{"formula": "bare cobalt(0001)", "case": "bis(ethylcyclopentadienyl)ruthenium adsorbed on a full inhibitor layer of trimethoxy(propyl)silane (bound by Si(nPr)(OMe)3 → SiC6H15O3* + ½ H2; 1.4 per nm²), supercell area of 1.47 nm²", "xc": "r2SCAN+rVV10", "remark": "the inhibitors move aside, over an unknown barrier", "nearest-neighbor distance from the molecule's C to surface Co [Å]": 2.91, "vertical position of the precursor's Ru atom relative to the topmost non-hydrogen atom of the unperturbed layer, positive above [Å]": 0.0, "net molecular charge in the adsorbed state (Bader partitioning) [e]": -0.04}